First-principles data

Calculations on MnP-type NiSi [Pnma] with rev-vdW-DF2 (remark: not checked against measurements) yield a ΔfG at T = 200 °C within the harmonic approximation of -0.491 eV per atom, a ΔfG at T = 300 °C within the harmonic approximation of -0.491 eV per atom and a ΔfG at T = 400 °C within the harmonic approximation of -0.491 eV per atom.
Calculations on cubic zirconium nitride with optB88-vdW//rev-vdW-DF2 (remark: not checked against measurements) yield a Gf at 200 °C vs. solid Zr and N2 gas at 1 bar (harmonic) of -1.712 eV per atom, a Gf at 300 °C vs. solid Zr and N2 gas at 1 bar (harmonic) of -1.664 eV per atom and a Gf at 400 °C vs. solid Zr and N2 gas at 1 bar (harmonic) of -1.616 eV per atom.
With RPBE//rev-vdW-DF2, we obtain for MoOBr4 [P-1] (remark: not checked against measurements; has imaginary modes) a formation free energy at 200 °C, harmonic approximation, from elemental solid Mo plus O2 and Br2 gases at 1 and 1 bar respectively of -0.434 eV per atom, a formation free energy at 300 °C, harmonic approximation, from elemental solid Mo plus O2 and Br2 gases at 1 and 1 bar respectively of -0.371 eV per atom and a formation free energy at 400 °C, harmonic approximation, from elemental solid Mo plus O2 and Br2 gases at 1 and 1 bar respectively of -0.308 eV per atom.
Calculations on HfP2 [Pnma] with optB88-vdW//rev-vdW-DF2 (remark: not checked against measurements) yield a free energy of formation from the elements (solid Hf + black phosphorus) at 200 °C, harmonic approximation of -0.922 eV per atom, a free energy of formation from the elements (solid Hf + black phosphorus) at 300 °C, harmonic approximation of -0.918 eV per atom and a free energy of formation from the elements (solid Hf + black phosphorus) at 400 °C, harmonic approximation of -0.913 eV per atom.
Calculations on zirconium diiodide [Pmn21] with r²SCAN+rVV10//rev-vdW-DF2 (remark: not checked against measurements) yield a Gf at 200 °C vs. solid Zr and I2 gas at 1 bar (harmonic) of -1.022 eV per atom, a Gf at 300 °C vs. solid Zr and I2 gas at 1 bar (harmonic) of -0.964 eV per atom and a Gf at 400 °C vs. solid Zr and I2 gas at 1 bar (harmonic) of -0.906 eV per atom.
Calculations on vanadium(II) chloride [C2/m] with RPBE//rev-vdW-DF2 (remark: not checked against measurements; open d shells are described poorly without a U) yield a Gf at 200 °C vs. solid V and Cl2 gas at 1 bar (harmonic) of -0.864 eV per atom, a Gf at 300 °C vs. solid V and Cl2 gas at 1 bar (harmonic) of -0.809 eV per atom and a Gf at 400 °C vs. solid V and Cl2 gas at 1 bar (harmonic) of -0.755 eV per atom.
With RPBE//rev-vdW-DF2, we obtain for monoclinic copper(II) fluoride (remark: not checked against measurements; open d shells are described poorly without a U) a Gf at 200 °C vs. solid Cu and F2 gas at 1 bar (harmonic) of -1.172 eV per atom, a Gf at 300 °C vs. solid Cu and F2 gas at 1 bar (harmonic) of -1.121 eV per atom and a Gf at 400 °C vs. solid Cu and F2 gas at 1 bar (harmonic) of -1.070 eV per atom.
With rev-vdW-DF2, we obtain for alpha-alane (aluminum hydride) (remark: not checked against measurements) a Gf at 200 °C vs. solid Al and H2 gas at 1 bar (harmonic) of 0.206 eV per atom, a Gf at 300 °C vs. solid Al and H2 gas at 1 bar (harmonic) of 0.259 eV per atom and a Gf at 400 °C vs. solid Al and H2 gas at 1 bar (harmonic) of 0.312 eV per atom.
With rev-vdW-DF2, we obtain for MoCl5 [P-1] (remark: not checked against measurements; has imaginary modes; open d shells are described poorly without a U) a Gf at 200 °C vs. solid Mo and Cl2 gas at 1 bar (harmonic) of -0.672 eV per atom, a Gf at 300 °C vs. solid Mo and Cl2 gas at 1 bar (harmonic) of -0.610 eV per atom and a Gf at 400 °C vs. solid Mo and Cl2 gas at 1 bar (harmonic) of -0.550 eV per atom.
With rev-vdW-DF2, we obtain for HfZn22 [Fd-3m] (remark: not checked against measurements) a ΔfG at T = 200 °C within the harmonic approximation of -0.041 eV per atom, a ΔfG at T = 300 °C within the harmonic approximation of -0.041 eV per atom and a ΔfG at T = 400 °C within the harmonic approximation of -0.041 eV per atom.
With rev-vdW-DF2, we obtain for β′-molybdenum trioxide (remark: not checked against measurements) a Gf at 200 °C vs. solid Mo and O2 gas at 1 bar (harmonic) of -1.708 eV per atom, a Gf at 300 °C vs. solid Mo and O2 gas at 1 bar (harmonic) of -1.642 eV per atom and a Gf at 400 °C vs. solid Mo and O2 gas at 1 bar (harmonic) of -1.577 eV per atom.
With optB88-vdW//rev-vdW-DF2, we obtain for aluminum chloride [C2/m] (remark: not checked against measurements) a Gf at 200 °C vs. solid Al and Cl2 gas at 1 bar (harmonic) of -1.477 eV per atom, a Gf at 300 °C vs. solid Al and Cl2 gas at 1 bar (harmonic) of -1.414 eV per atom and a Gf at 400 °C vs. solid Al and Cl2 gas at 1 bar (harmonic) of -1.353 eV per atom.
With r²SCAN+rVV10//rev-vdW-DF2, we obtain for ruthenium(III) bromide [P63/mcm] (remark: not checked against measurements; has imaginary modes; open d shells are described poorly without a U) a Gf at 200 °C vs. solid Ru and Br2 gas at 1 bar (harmonic) of -0.329 eV per atom, a Gf at 300 °C vs. solid Ru and Br2 gas at 1 bar (harmonic) of -0.269 eV per atom and a Gf at 400 °C vs. solid Ru and Br2 gas at 1 bar (harmonic) of -0.210 eV per atom.
With RPBE//rev-vdW-DF2, we obtain for Pd2Zn [Pnma] (remark: not checked against measurements; counts from a falsely ferromagnetic state of an element) a ΔfG at T = 200 °C within the harmonic approximation of -0.440 eV per atom, a ΔfG at T = 300 °C within the harmonic approximation of -0.438 eV per atom and a ΔfG at T = 400 °C within the harmonic approximation of -0.436 eV per atom.
Calculations on beta-ruthenium tetraphosphide with r²SCAN+rVV10//rev-vdW-DF2 (remark: not checked against measurements) yield a free energy of formation from the elements (solid Ru + black phosphorus) at 200 °C, harmonic approximation of -0.509 eV per atom, a free energy of formation from the elements (solid Ru + black phosphorus) at 300 °C, harmonic approximation of -0.503 eV per atom and a free energy of formation from the elements (solid Ru + black phosphorus) at 400 °C, harmonic approximation of -0.497 eV per atom.
With RPBE//rev-vdW-DF2, we obtain for CrB-type ZrAl [Cmcm] (remark: not checked against measurements) a ΔfG at T = 200 °C within the harmonic approximation of -0.446 eV per atom, a ΔfG at T = 300 °C within the harmonic approximation of -0.441 eV per atom and a ΔfG at T = 400 °C within the harmonic approximation of -0.436 eV per atom.
With rev-vdW-DF2, we obtain for MoAl5 [P6322] (remark: not checked against measurements) a ΔfG at T = 200 °C within the harmonic approximation of -0.207 eV per atom, a ΔfG at T = 300 °C within the harmonic approximation of -0.202 eV per atom and a ΔfG at T = 400 °C within the harmonic approximation of -0.197 eV per atom.
Calculations on V8C7 [P4332] with optB88-vdW//rev-vdW-DF2 (remark: not checked against measurements) yield a ΔfG at T = 200 °C within the harmonic approximation of -0.588 eV per atom, a ΔfG at T = 300 °C within the harmonic approximation of -0.582 eV per atom and a ΔfG at T = 400 °C within the harmonic approximation of -0.577 eV per atom.
Calculations on epsilon-hafnium dihydride [I4/mmm] with optB88-vdW//rev-vdW-DF2 (remark: not checked against measurements) yield a Gf at 200 °C vs. solid Hf and H2 gas at 1 bar (harmonic) of -0.246 eV per atom, a Gf at 300 °C vs. solid Hf and H2 gas at 1 bar (harmonic) of -0.197 eV per atom and a Gf at 400 °C vs. solid Hf and H2 gas at 1 bar (harmonic) of -0.147 eV per atom.
Calculations on molybdenum(II) bromide [Cmce] with rev-vdW-DF2 (remark: not checked against measurements) yield a Gf at 200 °C vs. solid Mo and Br2 gas at 1 bar (harmonic) of -0.586 eV per atom, a Gf at 300 °C vs. solid Mo and Br2 gas at 1 bar (harmonic) of -0.531 eV per atom and a Gf at 400 °C vs. solid Mo and Br2 gas at 1 bar (harmonic) of -0.477 eV per atom.
With rev-vdW-DF2, we obtain for Nb6Zn7 [R-3m] (remark: not checked against measurements) a ΔfG at T = 200 °C within the harmonic approximation of -0.102 eV per atom, a ΔfG at T = 300 °C within the harmonic approximation of -0.094 eV per atom and a ΔfG at T = 400 °C within the harmonic approximation of -0.086 eV per atom.
Calculations on β-silicon carbide with rev-vdW-DF2 (remark: not checked against measurements) yield a ΔfG at T = 200 °C within the harmonic approximation of -0.248 eV per atom, a ΔfG at T = 300 °C within the harmonic approximation of -0.244 eV per atom and a ΔfG at T = 400 °C within the harmonic approximation of -0.240 eV per atom.
With RPBE//rev-vdW-DF2, we obtain for β-titanium trichloride (remark: not checked against measurements; has imaginary modes; open d shells are described poorly without a U) a Gf at 200 °C vs. solid Ti and Cl2 gas at 1 bar (harmonic) of -1.248 eV per atom, a Gf at 300 °C vs. solid Ti and Cl2 gas at 1 bar (harmonic) of -1.190 eV per atom and a Gf at 400 °C vs. solid Ti and Cl2 gas at 1 bar (harmonic) of -1.134 eV per atom.
With optB88-vdW//rev-vdW-DF2, we obtain for Nb3B4 [Immm] (remark: not checked against measurements) a ΔfG at T = 200 °C within the harmonic approximation of -0.732 eV per atom, a ΔfG at T = 300 °C within the harmonic approximation of -0.728 eV per atom and a ΔfG at T = 400 °C within the harmonic approximation of -0.724 eV per atom.